zinc-blende GaAs (space group F-43m), Cu on Ga's site, net spin 2 μB at charge 0 and 1 μB at charge -1; HISS (remark: this method missed its lab check); transition level above valence band (0/-1) 0.24 eV; transition level below conduction band (0/-1) 1.48 eV [measured: GaAs (F-43m): defect level above the valence band = 0.44 eV (for Cu, acceptor, deep); GaAs (zincblende, F-43m): defect level above the valence band = 0.15 eV (for Cu, acceptor)]
non-crystalline Ga-Zn oxide of metal composition Ga:Zn = 1:1, Ga atom (with a share of the trapped electrons; neighbours O at 1.88, 1.90 and 1.99 Å; nearest metal Zn at 2.34 Å; 4.6 Å from the defect) at interstitial H (charge -1; as a hydroxyl; nearest metals Zn at 2.5 Å, Zn at 2.6 Å, Zn at 3.0 Å, Ga at 3.0 Å and Zn at 3.2 Å); r2SCAN (remark: a learned potential made the glass; metals trap two of the electrons); gain of s electrons in the atom's sphere (relative to the same atom without the defect) 0.12
O vacancy close to the SiO2/Al0.25Ga0.75N interface for the two polar orientations of Al0.25Ga0.75N, amorphous SiO2 on Al0.25Ga0.75N(0001) (metal polarity), interface 1, 3.6 Å into the SiO2, Si coordination 2; TASK (remark: one site in one model; shallow levels aren't counted); stable charge with the Fermi level at the VBM of Al0.25Ga0.75N 2 e; stable charge with the Fermi level at the CBM of Al0.25Ga0.75N 0.00 e
gaseous C2H2, name: acetylene; binary-encounter-Bethe (BEB) theory on G0W0 levels//ωB97X-D3(BJ) (remark: not checked against measurements); total electron-impact ionization cross section at 100 eV 4.43 Å²; total electron-impact ionization cross section at 200 eV 3.49 Å²; total electron-impact ionization cross section at 500 eV 2.03 Å²; total electron-impact ionization cross section at 1000 eV 1.23 Å²
clean a-InGaZnO4, band of the symmetric C-H stretch of CH3 bonded to Al (one mode per cell) at the reacting site after the step AlMe2* → AlMe* + Me* (earlier: AlMe3 monomer dissociates at its bond to Me), cell area 1.2 nm²; PBEsol (remark: such values missed their lab check in r2SCAN+rVV10; one small patch, and a learned potential made the glass; the product may have lower forms); harmonic wavenumber 2945 cm-1
β-gallium sesquioxide, Mn atom occupying a Ga lattice site (Mn_Ga), Ga octahedral site, q=+1, 3 unpaired spins, no phonon scattering by free carriers, 1E20 cm-3; PBEsol (partly with r²SCAN force constants) + T-matrix and Boltzmann transport (remark: the same calculation in r2SCAN missed its lab check on dopants that give free carriers; the defect's scattering is probably a little low; leaves out scattering by the defect's spin or reorientation; the longest shear waves are probably too slow); mean phonon-defect scattering rate (1 THz) 0.085 ns⁻¹
diamond-cubic germanium (space group Fd-3m, No. 227), substitutional C next to a F interstitial defect (C_Ge–F_i), at the measured lattice, charge +1, Cs symmetry, local vibrational mode: the 3rd highest of 4, mainly a stretch of Ge-F; r2SCAN; harmonic wavenumber 493 cm-1; harmonic wavenumber (64-site cell, one k-point) 495 cm-1; harmonic wavenumber (¹³C in place of ¹²C at the defect's C) 489 cm-1
gaseous GaMe2(SiCl3), name: dimethyl(trichlorosilyl)gallium; G0W0@ωB97X-D3(BJ)//ωB97X-D3(BJ) (remark: not checked against measurements); binding energy of occupied level 2 (counted from the highest, with levels of like energy grouped) 10.5 eV; binding energy of occupied level 3 (counted from the highest, with levels of like energy grouped) 11.5 eV; binding energy of occupied level 4 (counted from the highest, with levels of like energy grouped) 11.9 eV; binding energy of occupied level 5 (counted from the highest, with levels of like energy grouped) 12.5 eV; binding energy of occupied level 6 (counted from the highest, with levels of like energy grouped) 13.0 eV; binding energy of occupied level 7 (counted from the highest, with levels of like energy grouped) 14.2 eV
gaseous SeO(OH)2, name: dihydroxooxoselenium; G0W0@ωB97X-D3(BJ)//ωB97X-D3(BJ); binding energy of occupied level 1 (counted from the highest, with levels of like energy grouped) 11.1 eV; binding energy of occupied level 2 (counted from the highest, with levels of like energy grouped) 11.5 eV; binding energy of occupied level 3 (counted from the highest, with levels of like energy grouped) 12.7 eV; binding energy of occupied level 4 (counted from the highest, with levels of like energy grouped) 13.2 eV; binding energy of occupied level 5 (counted from the highest, with levels of like energy grouped) 13.5 eV; binding energy of occupied level 6 (counted from the highest, with levels of like energy grouped) 15.4 eV
Si(001)-(2×1):H surface, those unreacted Si-H bonds that were held in place (14 per cell) around the step H* + H* → H2(g) (with one atom from each of two neighbouring top atoms that aren't dimerised (SiH-H and SiH-H); each site atom also has an outer H), cell area 2.4 nm²; finite-field PBEsol (remark: not checked against measurements; the product may have lower forms; each bond is taken as a local mode); summed infrared intensity of their stretches (after the step, field normal to the surface) 188 km/mol
Be (space group P63/mmc), in shear on (0001) along [1-100], other stresses relaxed; r2SCAN (remark: this method missed its lab check); ideal shear strength (first peak of the true stress) 17.4 GPa; ratio of the ideal strength to the shear modulus 0.099
AlN(0001), with three F for every four top Al atoms, reaction Al(OCH3)* + F* + Si(CH3)3(OCH3)(g) → Al(OCH3)2* + SiF(CH3)3(g) at a top Al atom (originally bonded to 3 N and 3 F), 1.33 nm² cell; HSE06-D3(BJ)//r²SCAN+rVV10 (remark: not checked against measurements; a state may be metastable; the polar slab has an unscreened field); reaction energy of the ligand's uptake -0.61 eV
ordered GeSe0.75S0.25 (space group P-1, No. 2), Ga atom occupying a Ge lattice site (Ga_Ge), ordered alloy, host site 2i (neighbors: 1 × S, 2 × Se, ⟨d⟩ = 2.53 Å); r²SCAN+rVV10; unpaired electrons (charge +1) 0.0; unpaired electrons (charge 0) 1; unpaired electrons (charge -1) 0.0; local moment on the Ga atom (charge 0, in its PAW sphere) 0.21 μB
otherwise H-terminated Si(110), reaction CH3* + H* → CH4(g) (recombinative desorption) at two top atoms that face each other across a trough (Si-CH3 and Ge-H), 1.25 nm² supercell; r²SCAN+rVV10; change in the cell's outward dipole (at the transition state, from the surface before the step) 0.08 e Å; Hirshfeld charge of the reacting Si atom (at the transition state) 0.12 e; Hirshfeld charge of the reacting Ge atom (at the transition state) -0.03 e; Hirshfeld charge of the reacting H atom (at the transition state) 0.02 e; Hirshfeld charge of the reacting C atom (at the transition state) -0.14 e; change in the cell's outward dipole (after the step, with any gaseous product gone, from the surface before the step) -0.11 e Å
single Si vacancy in the near-interface region of Si4O5N2 on (001)-oriented Si, at a depth of 5.1 Å in the Si from interface 1, site bound to 4 Si, Fermi energy at the Si valence band edge, Si as reference state; r2SCAN (remark: one site in one model; not checked against measurements); formation energy (charge -1) 3.33 eV; formation energy (charge -2) 4.35 eV
β-ZrF4(-111), ligand transfer F* + SOCl2 → Cl* + SOFCl, which hands Cl to a top Zr atom (originally bonded to 6 F), 1.80 nm² cell; transition-state theory on r²SCAN+rVV10 (remark: this method missed its lab check on barriers; the barrier may be largely the molecule's release from another site); log10 of the rate of crossing the barrier in s⁻¹ (from the gas at 1 Torr, per free site, 150 °C) -9.2; log10 of the rate of crossing the barrier in s⁻¹ (from the gas at 1 Torr, per free site, 250 °C) -7.4; log10 of the rate of crossing the barrier in s⁻¹ (from the gas at 1 Torr, per free site, 350 °C) -6.2; log10 of the rate constant of crossing the barrier in s⁻¹ (from the adsorbed state, 150 °C) -4.8; log10 of the rate constant of crossing the barrier in s⁻¹ (from the adsorbed state, 250 °C) -1.5; log10 of the rate constant of crossing the barrier in s⁻¹ (from the adsorbed state, 350 °C) 0.6